{"formula": "tetragonal AgIn3As2S2", "sg": "#115", "xc": "r2SCAN", "calculated HOMO-LUMO energy gap ΔEHL [eV]": 0.183}
{"formula": "MoSTe", "sg": "P3m1", "case": "neutral Mo-on-Te antisite (site 1 of 3), 36-atom cell", "xc": "r²SCAN+rVV10", "calculated HOMO-LUMO energy gap ΔEHL [eV]": 0.000}
{"formula": "tetragonal Ga3BP4", "sg": "#115", "case": "Hg at the Ga position (site 2 of 2), sublattice concentration 1/12", "xc": "DD-r²SCANH", "calculated HOMO-LUMO energy gap ΔEHL [eV]": 0.000, "largest single-site spin moment (m_max) [μB]": 0.127}
{"formula": "scheelite ScVO4", "case": "Ni at the Sc position, sublattice concentration 1/10", "xc": "r²SCAN+rVV10", "calculated HOMO-LUMO energy gap ΔEHL [eV]": 0.317}
{"formula": "trigonal SiP", "sg": "#164", "case": "neutral vacant P site, simulation box of 36 atoms", "xc": "LDA", "calculated HOMO-LUMO energy gap ΔEHL [eV]": 0.000}
{"formula": "rhombohedral GaAl6P4As3", "sg": "#160", "case": "neutral Al on the As site (site 1 of 3), simulation box of 42 atoms", "xc": "SOGGA", "calculated HOMO-LUMO energy gap ΔEHL [eV]": 0.000}
{"formula": "cubic LaCrF6", "sg": "#225", "case": "neutral interstitial Cu, simulation box of 32 atoms", "xc": "r²SCAN+rVV10", "calculated HOMO-LUMO energy gap ΔEHL [eV]": 0.988}
{"formula": "trigonal ordered Hg0.375Zn0.625S0.75Se0.25", "sg": "#156", "xc": "vdW-DF3-opt2", "calculated HOMO-LUMO energy gap ΔEHL [eV]": 0.000}
{"formula": "pyrite-type PdN2", "sg": "Pa-3", "case": "neutral N interstitial, 48-atom cell", "xc": "HSE06", "calculated HOMO-LUMO energy gap ΔEHL [eV]": 0.000}
{"formula": "triclinic In3Ga2AlAs6", "sg": "#1", "case": "S at the As position (site 1 of 3), sublattice concentration 1/18", "xc": "vdW-DF3-opt2", "calculated HOMO-LUMO energy gap ΔEHL [eV]": 0.000}
{"formula": "monoclinic Mg3Cd2Zn2O7", "sg": "#8", "case": "Ag at the Zn position (site 1 of 2), sublattice concentration 1/6", "xc": "DD-RSH-CAM", "calculated HOMO-LUMO energy gap ΔEHL [eV]": 2.843, "total magnetization of the cell [μB]": 1, "largest single-site spin moment (m_max) [μB]": 0.413}
{"formula": "triclinic Na2Ba2UO2S4", "sg": "#2", "case": "Cd at the Na position, 16.7% Cd doping", "xc": "r²SCANh", "calculated HOMO-LUMO energy gap ΔEHL [eV]": 1.073, "total magnetization of the cell [μB]": 1, "largest single-site spin moment (m_max) [μB]": 1.082}